We ran r2SCAN+U on the MnSiF₆ (0001) surface (R3̄, no. 148) (terminated by half a layer of Mn, with 3 F beneath, from the bulk band edges) and found that its conduction band minimum below the vacuum level is 2.86 eV. We ran HSE06 on the Ba₂V₂O₇ (010) surface (P1̄, no. 2) (O-terminated, with VO beneath, from the bulk band edges) and found that its conduction band minimum below the vacuum level is 2.75 eV. When the Ba₂YbSbO₆ (110) surface (Fm3̄m, no. 225) (terminated by 2 O, with Ba₂YbSbO₂ beneath, from the bulk band edges) is calculated with r2SCAN, the conduction band minimum below the vacuum level is 4.92 eV. We ran r2SCAN+U+rVV10 on the (10-10) surface of Ni(OH)2 (P-3m1) (ending in OH over Ni, from the bulk band edges) and found that its conduction band minimum below the vacuum level is 0.55 eV. We ran HSE06 on the NaH₂AsO₄·H₂O (101̄) surface (P2₁/m, no. 11) (O-terminated, with H and H beneath, from the bulk band edges) and found that its conduction band minimum below the vacuum level is 2.89 eV. Experimentally, SiO2 (amorphous) has an electron affinity of 0.9 eV (300 K, approximate). We ran HSE06 on the SiO₂ (001) surface (P1̄, no. 2) (O-terminated, with Si beneath, from the bulk band edges) and found that its conduction band minimum below the vacuum level is 3.89 eV. When the Pb₃O₄ (100) surface (Pbam, no. 55) (terminated by 2 O, with 3 Pb beneath, from the bulk band edges) is calculated with HSE06, the conduction band minimum below the vacuum level is 4.60 eV. When the Pr₂O₂Te (103) surface (I4/mmm, no. 139) (O-terminated, with Pr₂Te beneath, from the bulk band edges) is calculated with r2SCAN (remark: 4f levels left out), the conduction band minimum below the vacuum level is 2.28 eV. We ran HSE06 on the C₁₀H₁₂FeN₆O₂PdS₄ (110) surface (P1̄, no. 2) (H-terminated, with half a layer of H, C, H, HO, S and C beneath, from the bulk band edges) and found that its conduction band minimum below the vacuum level is 3.82 eV. When the hexagonal Al₄SiC₄ (101̄0) surface (Al₃C₂-terminated, with Al₂Si₂C₄ beneath, from the bulk band edges) is calculated with HSE06, the conduction band minimum below the vacuum level is 2.93 eV. We ran r2SCAN+rVV10 on the Sc₂TeSe₂ (010) surface (Immm, no. 71) (Sc₂TeSe₂-terminated, with Sc₂TeSe₂ beneath, from the bulk band edges) and found that its conduction band minimum below the vacuum level is 4.49 eV. When the InGaO₃ II (101̄1) surface (terminated by half a layer of In, with 2 O beneath, from the bulk band edges) is calculated with HSE06, the conduction band minimum below the vacuum level is 3.58 eV.